Computed values

When a nearest-neighbor O_i–N_Si pair in c-Si (charge 0, spin 1/2, about C1 symmetry, nucleus: Si with 4 Si at 2.35 to 2.36 Å, 3.74 Å from the atom with the most spin) is calculated with r²SCAN on HSE06 geometries (remark: the isotropic part lacks core polarization), the isotropic ²⁹Si hyperfine coupling a is -35.2 MHz and the axial ²⁹Si hyperfine coupling b (A∥ = a + 2b) is -4.14 MHz.